crystal & symmetry & system & functional & remark & heat of formation [eV per atom] & lab value \\
\hline
In$_{3}$Al$_{2}$GaAs$_{3}$Sb$_{3}$ & P31m & - & GAM & - & 0.0 & - \\
wurtzite MnSe & - & - & HSE06 & not the ground state; doubtful: two programs disagree under PBEsol & -1.0 & MnSe (cubic, Fm-3m): formation enthalpy -155.6 kJ/mol (298 K) \\
Fe$_{5}$Pt$_{4}$Ni & Pmmm & - & HSE06 & doubtful: it includes the strain energy of another functional's geometry & -0.4 & - \\
InGeTe & R$\bar{3}$m & - & r2SCAN+D3(BJ) & - & -0.3 & - \\
ZrCu$_{2}$Ga & P6$_{3}$/mmc & - & PET-OMat-S (machine-learned potential) & - & -0.3 & - \\
Nb$_{12}$BiSb$_{3}$ & Fm$\bar{3}$ & - & PET-MAD-S 1.6 (machine-learned potential) & - & -0.3 & - \\
WSSe & Pnma & sheet, 1-layer & rVV10 & - & -0.6 & - \\
Mg$_{2}$Au$_{4}$AgAl & R$\bar{3}$m & - & PBEsol & - & -0.5 & - \\